Task: estimate the PET-OMat-S (machine-learned potential) result for tetragonal Ba2FeNbO6 (#123) (+3.6% uniaxial strain along [001], other dimensions held) (remark: not the ground state).
Answer: strain energy per atom 9.664 meV atom⁻¹ and uniaxial stress σ (positive in tension) 5.743 GPa

Task: estimate the PBE0@PBE result for alpha-AlF3 (R-3c) (at 4 GPa).
Answer: computed VBM–CBM gap 11.26 eV
In the lab, AlF3 (R-3c) at ambient pressure shows a band gap of 11.0 eV (approximate value).

Q: What does PBE give for monoclinic YSc2N3 (#12)?
A: The crystal density is 4.857 g/cc and the mean nearest-neighbour (NN) spacing is 2.311 Å.

Task: estimate the PBE result for rhombohedral TaV2MoS6 (#146) (remark: doubtful).
Answer: crystal density 5.458 g/cc, mean nearest-neighbour (NN) spacing 2.413 Å, lattice parameter a 5.911 Å, lattice parameter c 17.23 Å and average S-site bond length (4 nearest neighbors) 2.442 Å